Computed values

| crystal | space group | system | theory | remark | result |
|---|---|---|---|---|---|
| Ge-Si bond-breaking step in wet etching of SiGe (modeled by the GeH2(SiH3)-SiH3 cluster) by liquid water | - | 4 further explicit waters, in pure water, an alternative to the lowest path found, direct path with no adduct | ωB97M-V/C-PCM//B3LYP-D4 | this method missed its lab check; rough, as a constrained structure stands in for a saddle; ωB97M-V's barriers for Ge and SiGe are far above those from measured etch rates | activation free energy at 25 °C (largest rise from the reactants or any earlier minimum) 221.4 kJ/mol |
| bare Cu(111) slab | - | C atom (bonded to 2 H, C and In) of intact adsorbed (3-dimethylaminopropyl)dimethylindium, coverage 1.14 per nm² | RPBE ΔSCF on r2SCAN+rVV10 geometries | its lab check passed, but had no case like this; partly dissociated, with a bond stretched by over 18%; at best metastable, as a reacted form is lower | C 1s BE (vs. EF, one-point calibration to experiment) 283.01 eV |
| gas-phase reaction Ga(C2H5)2F + HF → Ga(C2H5)F2 + C2H6 | - | - | PBE0-D3(BJ)//ωB97X-D3(BJ) | the same calculation in ωB97M-V missed its lab check on activation energies | 298 K activation enthalpy for the singlet channel measured from the separated-reactant asymptote 17.3 kJ/mol |
| adsorbate-free hexagonal La2O3(0001) surface | - | reaction La(CH3COO)2* + CH3COOH(g) → La(CH3COO)3* + H* (on O) at a top La atom (originally bonded to 6 O), 1.20 nm² cell | ωB97M-V//r2SCAN+rVV10 | not checked against measurements; a state may be metastable | ΔE_rxn for the ligand-uptake step -2.37 eV |
| HfZrO4 | Pc | Al on Hf's site next to Ta on Hf's site, polar orthorhombic phase, Hf and Zr in alternate (001) planes, charge +1, spin 1/2, about C1 symmetry, nucleus: Zr with 7 O at 2.01 to 2.37 Å, 2.37 Å from the atom with the most spin | HSE06 | the isotropic part is numerically unsure by about 3 MHz; the isotropic part lacks core polarization | smallest-magnitude principal value of the ⁹¹Zr hyperfine tensor 2.93 MHz; intermediate-magnitude principal value of the ⁹¹Zr hyperfine tensor 4.14 MHz; largest-magnitude principal value of the ⁹¹Zr hyperfine tensor 4.52 MHz |
| bare Al(111) slab | - | Co atom (in C11H10Co2O5; bonded to 5 C, and to Al of the surface) of the adsorbed product of the step CCTBA → CO* + C11H10Co2O5* (CCTBA dissociates at its Co-C bond), coverage 0.91 per nm² | PBEsol ΔSCF on r2SCAN+rVV10 geometries | its lab check passed, but had no case like this; its calibration, in a metal, may not carry over; the product may have lower forms; less sure for a transition metal in a compound | Co 2p3/2 BE (vs. EF, one-point calibration to experiment) 780.42 eV |
| clean Si(001)-(2×1) apart from the reaction site | - | reaction NH2* → NH* + H* (decomposition of an adsorbed fragment; the group's H moves to a surface Si atom that is two bonds from its site, and its N atom bonds to a surface Si atom that is bonded to its site) at the two atoms of one dimer (Si-NH2 and Si-H), 2.36 nm² cell | rev-vdW-DF2//r2SCAN+rVV10 | not checked against measurements | ΔE_rxn 0.71 eV; reaction energy to the product, at the best site found -0.10 eV |
| Sb on Ni's site in amorphous Ni60Nb40 | - | mean over sites | r2SCAN | not checked against measurements; a learned potential made the glass; only 2 sites gave a value | E_sub (vs. bulk Sb and bulk Ni) 0.61 eV |
| amorphous In-Ga mixed oxide with a molar In-to-Ga ratio of 1:5 | - | O atom (neighbours Ga at 1.86 Å (which has 4 O), Ga at 1.93 Å (4 O), Ga at 1.94 Å (4 O); 2.1 Å from the defect) at an O vacancy (charge +2; the missing O was bonded to 3 Ga; nearest metals Ga at 2.0 Å, Ga at 2.2 Å, Ga at 2.3 Å, Ga at 3.2 Å and Ga at 3.9 Å) | r2SCAN with half a core hole | such values missed their lab check; a learned potential made the glass | ΔE_onset (O K-edge XAS, relative to the same atom without the defect) -0.29 eV; centre-of-gravity shift of the O K-edge absorption spectrum with respect to the same atom in the defect-free cell -0.34 eV |
| reaction Ru(EtCp)(dmpd)* + O* → Ru(dmpd)* + cyclo[C(CH2CH3)CHCH(O)CHCH]* on Ru(10-11) | - | dmpd: 2,4-dimethylpentadienyl | harmonic transition-state theory on optB88-vdW//rev-vdW-DF2 | the same calculation in rev-vdW-DF2 missed its lab check on barriers; only an estimate, as no saddle converged | log10 of the forward rate constant in s⁻¹ at 200 °C, per site at unit coverages -1.2; log10 of the forward rate constant in s⁻¹ at 300 °C, per site at unit coverages 1.3; log10 of the forward rate constant in s⁻¹ at 400 °C, per site at unit coverages 3.1; log10 of the reverse rate constant in s⁻¹ at 300 °C, per site at unit coverages -16.7 |
| N2H4* → 2 NH2* step on Mo(110) bearing an adlayer of 2.7 N(CH3)2/nm² | - | 1.12 nm² cell | RPBE//rev-vdW-DF2 | any barrier to entering the layer is left out | saddle-point energy with respect to the gaseous reactant -0.28 eV |
| an extra Ga atom in amorphous Hf41Si11N48 | - | relaxed from the largest voids, mean over sites | RPBE on r2SCAN geometries | the same calculation in r2SCAN missed its lab check; a learned potential made the glass; single hops understate the barrier to diffusion | migration barrier of the lowest-energy single hop, relative to its starting site 0.92 eV; dissolution energy at the saddle point of the lowest-barrier hop, relative to bulk Ga 2.02 eV |
| bond cleavage in NH3* yielding NH2* and H* on the (211) facet of Ir after preadsorption of 1.6 C5H4Et per nm² | - | 1.82 nm² cell | RPBE//rev-vdW-DF2 | any barrier to entering the layer is left out | saddle-point energy with respect to the gaseous reactant 0.34 eV |
| tetragonal ZrSiO4 | I41/amd, tetragonal | substitutional Cd on the Zr site | r2SCAN | this charge state isn't settled | d_min(Cd–O), q = +1 2.06 Å; off-center displacement of Cd (charge state +1) 0.30 Å |
| gaseous AuCl(PMe3) | - | name: chloro(trimethylphosphine)gold | CCSD(T)//ωB97X-D3(BJ) | not checked against measurements; the ion is at best metastable | vertical detachment energy of the anion (weakly bound fragments) 2.63 eV |
| amorphous In-Ga mixed oxide with a molar In-to-Ga ratio of 1:2 | - | O atom (bonded to 1 In and 3 Ga; 2.49 Å from the defect) at an O vacancy holding two H (charge 0; as two H on metals; the missing O was bonded to 1 In and 2 Ga; nearest metals Ga at 2.0 Å, Ga at 2.2 Å, In at 2.3 Å, Ga at 2.8 Å and Ga at 3.5 Å) | r2SCAN | such values missed their lab check; a learned potential made the glass | NQCC C_Q for ¹⁷O 1.52 MHz; asymmetry parameter η of the electric field gradient tensor 0.72 |